{"compound": "intermetallic CaHfPt", "space_group": "P4/nmm, #129", "method": "DFT (r2SCAN)", "shear modulus μ [GPa]": 28.1, "modulus of elasticity [GPa]": 74.8, "negative ratio of transverse to axial strain": 0.33, "ρ [g/cm^3]": 9.11, "bulk modulus −V(∂P/∂V) [GPa]": 73.3, "universal elastic anisotropy (AU)": 0.30}
{"compound": "intermetallic LaMg₃Ga₂", "space_group": "C2/m, #12", "method": "DFT (r2SCAN)", "shear modulus μ [GPa]": 35.1, "modulus of elasticity [GPa]": 86.5, "negative ratio of transverse to axial strain": 0.23, "ρ [g/cm^3]": 4.24, "bulk modulus −V(∂P/∂V) [GPa]": 53.9, "universal elastic anisotropy (AU)": 0.78}
{"compound": "Ca3FeRhO6", "space_group": "R-3c", "method": "r²SCAN+U", "shear modulus μ [GPa]": 67.5, "modulus of elasticity [GPa]": 174, "negative ratio of transverse to axial strain": 0.29, "ρ [g/cm^3]": 4.79, "bulk modulus −V(∂P/∂V) [GPa]": 136, "universal elastic anisotropy (AU)": 0.36}
{"compound": "TlNdP2S7", "space_group": "P21/c", "method": "r²SCAN+rVV10", "shear modulus μ [GPa]": 14.1, "modulus of elasticity [GPa]": 36.4, "negative ratio of transverse to axial strain": 0.30, "ρ [g/cm^3]": 3.96, "bulk modulus −V(∂P/∂V) [GPa]": 29.1, "universal elastic anisotropy (AU)": 0.55}